Simulation summary

Within transition-state theory on rev-vdW-DF2//r2SCAN+rVV10 (no better than guessing on published processes), the initial uptake of MoO2Cl2 with no inhibitor on Cu(100), with half a layer of Cl in fourfold hollows (c(2×2)) versus amorphous HfO2 with 6.7 OH per nm² (precursor at 10 Pa) (remark: this method missed its lab check on sticking probabilities; first steps on ideal surfaces, not a film's selectivity; one patch of a glass that a learned potential made; the limits are for a further step that takes 1 s or no time; this approach missed its lab check on selectivity; uptake on Cl-covered Cu is rough) is found to have a lower limit of log10 of the uptake rate on Cl-covered Cu over that on HfO2 (250 °C) of -22.3, a lower limit of log10 of the uptake rate on Cl-covered Cu over that on HfO2 (400 °C) of -20.9, a lower limit of log10 of the uptake rate on Cl-covered Cu over that on HfO2 (550 °C) of -19.6, a upper limit of log10 of the uptake rate on Cl-covered Cu over that on HfO2 (250 °C) of -10.8, a upper limit of log10 of the uptake rate on Cl-covered Cu over that on HfO2 (400 °C) of -9.4 and a upper limit of log10 of the uptake rate on Cl-covered Cu over that on HfO2 (550 °C) of -8.1.